Formula	Space group	System	Method	Remark	A_iso(⁷⁵As) [MHz]	⁷⁵As dipolar hyperfine coupling A_dip (A∥ = A_iso + 2A_dip) [MHz]
zinc-blende gallium monoarsenide	-	V_As-H_i pair, charge +1, spin 1/2, about Cs symmetry, nucleus: As with 4 Ga at 2.45 Å, 6.22 Å from the atom with the most spin	PBEsol on HSE06 geometries	this charge is never the stable one; the isotropic part lacks core polarization; in a test radical the isotropic part was over 25% off the all-electron value	54.7	4.81
diamond cubic Si	Fd-3m	interstitial As, charge 0, spin 1/2, about Cs symmetry, nucleus: As with 3 Si at 2.27 to 2.71 Å, part of the defect and with the most spin	r2SCAN on HSE06 geometries	the isotropic part lacks core polarization; in a test radical the isotropic part was over 25% off the all-electron value	3.73	144